At the HSE06 hybrid DFT level, a carbon-on-oxygen substitution in monoclinic zirconium(IV) oxide (No. 14) (O site type: 3 × Zr at mean 2.09 Å, spin polarization 1 μB at q = +5 and 0 μB at q = +4, metastable minimum used for q = +5) (remark: it has rearranged away from the named sites; one charge is never the lowest (negative U)) shows a mass-weighted displacement ΔQ between the charge states (+5/+4) of 4.48 amu^½ Å and a largest displacement of an atom between the charge states (+5/+4) of 0.62 Å.

At the r2SCAN+rVV10//rev-vdW-DF2 level, Si3H8 adsorbed on Si-terminated CoSi2(111) precovered with 3.4 acac per nm² (1.49 nm² cell, acac: acetylacetonate) (remark: the same calculation in rev-vdW-DF2 missed its lab check on clean surfaces; the layer has a lower arrangement that the search missed; the clean surface's cell may differ in width) shows a change in adsorption energy from the clean surface (positive if weaker) of 0.16 eV.

According to r2SCAN meta-GGA, InGaZnO4 (R3m) doped with tungsten to 7.7×10²⁰ atoms/cm³ (6.25% of the gallium sites) (Ga, Zn in separate layers, ordered array of neutral dopants, undoped-host r2SCAN cell, site point group 3m, SOC off) (remark: not checked against measurements; another form is close in energy, and other methods may prefer it) has a shift of the valence band edge on doping (aligned at the host's cores) of -0.027 eV, a spectral weight kept by the valence band edge of 95 %, a share of the valence band edge on W of 0.2 %, a spin splitting of the valence band edge (minority minus majority) of 0.008 eV, a shift of the conduction band edge on doping (aligned at the host's cores) of 0.008 eV and a spectral weight kept by the conduction band edge of 99 %.

According to harmonic transition-state theory on rev-vdW-DF2, the elementary step CH3CH(CH3)OH(ad) → CH3C(CH3)OH(ad) + H(ad) on acac-modified Ru(0001) (ligand density 2.5 nm⁻²) (1.59 nm² cell, acac: acetylacetonate) (remark: this method missed its lab check on clean surfaces' barriers; the barrier may be too high, as the path starts above the reactants' lowest state; may be too fast, as any rise to the separated fragments isn't counted) has a log10 of the forward rate constant in s⁻¹ (200 °C) of -0.8, a log10 of the forward rate constant in s⁻¹ (300 °C) of 1.6, a log10 of the forward rate constant in s⁻¹ (400 °C) of 3.3 and a log10 of the reaction probability per collision from the gas (300 °C, if the layer doesn't block it) of -9.0.

According to r2SCAN+rVV10, antipolar orthorhombic (Pbca) HfO2 with Y on 12.5% of the cation sites and compensating vacancies on 3.12% of the O sites (clamped to the polar phase's (001) plane at -2% biaxial strain, in its own lowest orientation, one quasi-random Hf28Y4O62 cell) (remark: not checked against measurements) has a shortest edge of the pseudocubic cell of 4.956 Å, a middle edge of the pseudocubic cell of 5.139 Å and a longest edge of the pseudocubic cell of 5.269 Å.

According to HSE06 ΔSCF on r2SCAN+rVV10 geometries, a surface Hf atom (bonded to 4 O, and to 2 O of the adsorbate; 0.7 Å below the adsorbate-free surface's top heavy atom) beside reacted hexafluoroacetylacetone (enol) (split into C5HF6O2 (on Hf and O) and H (on O)) on bare, unpassivated (001) surface of the monoclinic polymorph of HfO2 (areal coverage of 0.95 per square nanometer) (remark: its lab check passed, but had no case like this; the surface is metastable, as it has a lower form; its calibration, in a metal, may not carry over; other products may be lower; less sure for a transition metal in a compound) has a core-level Hf 4f7/2 binding energy (from the vacuum level of the adsorbate-free surface, calibrated to one measured line) of 21.84 eV.

According to r2SCAN+rVV10 on rev-vdW-DF2 geometries, an ordered monolayer of the thiol C11H25NS (R-SH → RS* + ½ H2, R = 11-aminoundecyl) on bare Al(111) (4.15 molecules per nm², 2 per cell) (remark: not checked against measurements) has a work function of the uncoated surface of 4.15 eV.

At the r2SCAN meta-GGA level, a free-standing 1.04 nm thick (0001) film of Pt2Al3 (P-3m1) (10 atomic layers, both faces Al-terminated and cut 0.97 Å above the next Pt layer) (remark: this method missed its lab check on elements' work functions) shows a work function of 4.27 eV.